Computed values

[r2SCAN] columbite MgNb2O6(010) slab: ionization potential = 7.78 eV
[r²SCAN+rVV10] eta carbide (Fe2C): bulk modulus = 241 GPa
[r²SCAN+rVV10] LiBiSnTe3 in #44: bulk modulus = 39 GPa
[r2SCAN] BaAu4Al4 in #87: formation energy = -0.64 eV per atom